Simulation summary

| compound | space group | system | theory | remark | result |
|---|---|---|---|---|---|
| BN | F-43m | Si on B's site next to interstitial H, charge +1, spin 1/2, about C3v symmetry, nucleus: N with 4 B at 1.53 to 1.57 Å, 3.13 Å from the atom with the most spin, mean of 3 alike | DD-PBE0 on HSE06 geometries | this charge is never the stable one | a_iso(¹⁴N) 5.91 MHz; dipolar hyperfine coupling T of ¹⁴N (A∥ = A_iso + 2T) 0.61 MHz; ¹⁴N quadrupole coupling constant e²qQ/h -0.16 MHz; Voronoi spin population of the atom 0.010 electrons |
| SiH2CH3 adsorbed on the PF3-precovered Si-terminated CoSi2(111) surface (1.8 PF3/nm²) | - | simulation cell of 1.12 nm² in the surface plane | optB88-vdW//rev-vdW-DF2 | the same calculation in rev-vdW-DF2 missed its lab check on clean surfaces | ΔEf (vs. CH4(g), SiH4(g), H2(g)) -0.51 eV; ΔE_ads relative to the clean surface (positive = weaker adsorption) 0.07 eV |
| amorphous InGaZnO4 with a surface OH density of 6.9 nm⁻² | - | band of the O-H stretch of hydrogen-bonded OH bonded to two Zn (one mode per cell) at the reacting site after the step O-H* + WF6 → O-WF5* + HF, lateral cell size 1.2 nm² | DFT (PBEsol) | such values missed their lab check in r2SCAN+rVV10; one small patch, and a learned potential made the glass; the product may have lower forms | harmonic vibrational frequency 3525 cm-1 |
| amorphous In-Zn oxide (In:Zn = 1:5) | - | O atom (bonded to 1 In and 3 Zn at 1.89 to 2.23 Å), defect-free, quenched sample 6 | r2SCAN meta-GGA | such values missed their lab check; a learned potential made the glass | ¹⁷O QCC (C_Q) 5.01 MHz; EFG asymmetry parameter η 0.28 |
| Cu monomer on Mo(211) | - | - | transition-state theory on RPBE with r2SCAN+rVV10's prefactor | the same calculation in r2SCAN+rVV10 missed its lab check on barriers | rate constant k_hop(25 °C) per path, easiest direction 7.6e+07 s⁻¹; rate constant k_hop(100 °C) per path, easiest direction 6.1e+08 s⁻¹; rate constant k_hop(250 °C) per path, easiest direction 6.5e+09 s⁻¹; rate constant k_hop(400 °C) per path, easiest direction 2.4e+10 s⁻¹ |
| interstitial O near the polar-face SiO2/4H-SiC interfaces, model 3 | - | 1.0 Å into the amorphous SiO2 from interface 1, the Si face, (0001), of 4H-SiC against SiO2, bonded to 2 Si at charge 0, bonded to 2 Si at charge -2, Fermi level at the VBM of 4H-SiC, against O2 molecules | r2SCAN meta-GGA | one site in one model; its rebonding leaves an atom further out short of a bond; the defect moves or rebonds away from this site; not checked against measurements | formation energy of the -1 charge state 0.01 eV |
| gaseous IrI(CO)2 | - | name: dicarbonyliodoiridium | G0W0@ωB97X-D3(BJ)//ωB97X-D3(BJ) | not checked against measurements | IE of occupied level 1, numbered from the top with degenerate levels merged 9.2 eV; IE of occupied level 2, numbered from the top with degenerate levels merged 9.3 eV; IE of occupied level 3, numbered from the top with degenerate levels merged 10.2 eV; IE of occupied level 4, numbered from the top with degenerate levels merged 10.3 eV; IE of occupied level 5, numbered from the top with degenerate levels merged 10.4 eV; IE of occupied level 6, numbered from the top with degenerate levels merged 11.2 eV |
| quartz-type germanium dioxide | - | Al_{Ge}-Al_{Ge} pair, charge -1, spin 1/2, about C1 symmetry, nucleus: O with 2 Al at 1.83 to 1.84 Å, with the most spin | r2SCAN on HSE06 geometries | - | oxygen-17 quadrupole coupling constant (QCC) -14.1 MHz; Voronoi spin population of the atom 0.825 electrons |
| ferroelectric LiNbO3 | R3c | vanadium (V, which isn't a vacancy) on Li's site | HSE06 hybrid DFT | this method missed its lab check on levels | emission bandwidth at room temperature for hole capture by a center of charge +2 0.73 eV |
| gas-phase conversion of SiHI2OCH3 to SiI2(OCH3)2 via protonolysis by CH3OH with release of H2 | - | - | ωB97M-V//ωB97X-D3(BJ) | - | transmission coefficient κ (Eckart tunneling, highest TS, 100 °C) 5.1; transmission coefficient κ (Eckart tunneling, highest TS, 200 °C) 2.5; transmission coefficient κ (Eckart tunneling, highest TS, 300 °C) 1.8; transmission coefficient κ (Eckart tunneling, highest TS, 400 °C) 1.5 |
| rhenium cluster containing 2 atoms, supported on aluminum(111) | - | most stable structure located, not reacted with the substrate | DFT (PBEsol) | the same calculation in r2SCAN+rVV10 missed its lab check; rests on an intact structure that is metastable against reacting with the surface | −E_form per atom of the adsorbed cluster, relative to isolated adatoms (positive = stable) 0.90 eV; energy to remove one atom from the cluster as an isolated adatom 1.80 eV; energy per atom relative to the bulk metal 2.80 eV; per-atom atomisation energy of the adsorbed cluster into gas-phase atoms, leaving the clean slab 5.99 eV |
| Sn at the (11-24)[1-100] symmetric tilt grain boundary in hcp Ru | - | one solute atom per 0.65 nm² | DFT (PBEsol) | only its sign in r2SCAN was checked against measurements | Rice-Wang change in work of separation per solute atom, solute at its most stable site on either fracture surface (negative if embrittling) -2.20 eV |
| TS1 structure for attack of HCl on Sn(OH)-OSnOH (a molecular model of SnO) leading to Sn–O cleavage in water | - | 3 further explicit waters, etchant at 1 mol/L, its parts already together, a path on which the metal first binds the new group; at this point: Sn-Cl forms, Sn-O breaks and H transfer | ωB97M-V/SMD//B3LYP-D4 | - | Wiberg bond index (WBI) for the Sn-O bond to the departing group 0.49; IAO-derived charge of the tin center 1.10 e; IAO partial charge of the leaving oxygen atom -0.86 e; Sn-Cl Wiberg bond order (forming bond) 0.21 |
| monoclinic Hf0.5Zr0.5O2, space group P21/c, with Ga on 6.25% and P on 6.25% of cation sites | - | relaxed lattice parameters and positions (zero stress), one Hf14Zr14Ga2P2O64 SQS, no configurational averaging | r2SCAN meta-GGA | not checked against measurements | mean electronic dielectric constant 4.52 |
| bare bixbyite In2O3(111) | - | etch step CCl4(g) → CCl3 (near the surface, with no covalent bond to it) + Cl (on 2 In), where the CCl3 is held as a cation (CCl4 breaking its C-Cl bond), 1.78 nm² cell | rev-vdW-DF2//r2SCAN+rVV10 | not checked against measurements | adsorption energy ΔE_ads of the unreacted species (more negative = more strongly bound) -0.72 eV; ΔE_rxn from isolated reactants to product -0.34 eV |
| 4H-silicon carbide | - | V_{Si}-P_{Si} pair, 4H structure, net charge -3, Cs-symmetric geometry | PBEsol at r2SCAN's lattice | the defect has a further local mode, which wasn't calculated | shortest P–C bond length at the defect 1.699 angstrom |
| In-Ga-Zn oxide (amorphous, 2:3:1 metal atomic ratio) | - | In atom (bonded to 5 O; 3.65 Å from the defect) at an O vacancy (charge +2; the missing O was bonded to 2 In and 2 Ga; nearest metals Ga at 2.1 Å, In at 2.3 Å, Ga at 2.4 Å, In at 2.7 Å and Ga at 3.3 Å) | LAK on r2SCAN geometries | such values missed their lab check, which had only other elements; a learned potential made the glass | QCC C_Q for In-115 259 MHz |
| bare bixbyite Y2O3(111) | - | reaction Y(CF3COO)* + CF3COOH(g) → Y(CF3COO)2* + H* (on O) at a top Y atom (originally bonded to 5 O), 1.94 nm² cell | r2SCAN+rVV10 | not checked against measurements; a state may be metastable | ΔE_uptake of the ligand -2.06 eV |
| Cl-adsorbed Co(0001) (θ = 14.3 Cl/nm², initially adsorbate-free surface) | - | reaction HCl(g) → Cl(surface) + 1/2 H2(g), lateral cell area of 0.63 nm² | RPBE//r2SCAN+rVV10 | r2SCAN+rVV10 missed its lab check; a rebuilt layer, which a real surface needn't reach | average reaction energy from zero to this coverage -0.17 eV |
| the reaction SiCl(CH3)3* → SiCl(CH3)2* + CH3* on W(110) | - | - | harmonic transition-state theory on r2SCAN+rVV10//rev-vdW-DF2 | the same calculation in rev-vdW-DF2 missed its lab check on barriers; the path may rise further; a lower path, on which other bonds change too, may exist; only an estimate, as no saddle converged; further bonds break past the saddle | 200 °C forward rate constant, log10(k/s⁻¹) 5.0; 300 °C forward rate constant, log10(k/s⁻¹) 6.1; 400 °C forward rate constant, log10(k/s⁻¹) 6.9; log10 of the reverse rate coefficient in s⁻¹ per surface site at 300 °C, for unit coverages of the reacting species -6.8; log₁₀ of the surface reaction probability per collision from the gas phase at 300 °C -3.2 |
| amorphous HfO2 film on amorphous SiO2 | - | O vacancy with added H (charge +1; at the interface; nearest its centre are H at 0.0 Å, Si at 1.5 Å and Hf at 2.3 Å) in a stack | PBEsol on HSE06 geometries | atoms' shifts narrowly missed their lab check; one small model of the interface | defect-induced O 1s BE shift without final-state effects (mean of 2 atoms 3.6 Å from the defect center, lower signed value of the 2 site types there) 0.18 eV; defect-induced O 1s XPS binding energy shift in the initial-state approximation for the one atom of the higher-valued of 2 types located 3.6 Å from the center of the defect 0.34 eV; defect-induced initial-state Hf 4f CLS of a single atom at 3.6 Å from the centre of the defect 0.05 eV |
| a-GaF3 | - | ligand transfer F* + SiCl2(CH3)2 → Cl* + SiFCl(CH3)2, which hands Cl to a top Ga atom (originally bonded to 5 F), lateral cell area of 1.39 nm² | RPBE//r2SCAN+rVV10 | r2SCAN+rVV10 missed its lab check on barriers; a more strongly bound state lies off this path; one site of one small amorphous model | effective barrier including desorption, defined as the largest rise from any state to a later state 0.60 eV |
| gaseous SiCl(NH2)3 | - | name: triaminochlorosilane | binary-encounter-Bethe (BEB) theory on G0W0 levels//ωB97X-D3(BJ) | not checked against measurements | total electron-impact ionization cross section at 10 eV 0.0268 Å²; total electron-impact ionization cross section at 12 eV 0.610 Å²; total electron-impact ionization cross section at 15 eV 2.30 Å²; total electron-impact ionization cross section at 20 eV 5.51 Å²; total electron-impact ionization cross section at 30 eV 10.2 Å²; total electron-impact ionization cross section at 50 eV 14.0 Å² |
| rhenium | P6_3/mmc | under uniaxial tension along [10-10], all other stress components relaxed | r2SCAN meta-GGA | in r2SCAN the structure is unstable, or nearly so, even before it's strained | stored elastic energy at 15% elongation 320.1 meV/atom; stored elastic energy at 17.5% elongation 411.1 meV/atom; stored elastic energy at 20% elongation 507.0 meV/atom; stored elastic energy at 22.5% elongation 605.2 meV/atom; stored elastic energy at 25% elongation 703.8 meV/atom; stored elastic energy at 27.5% elongation 800.0 meV/atom |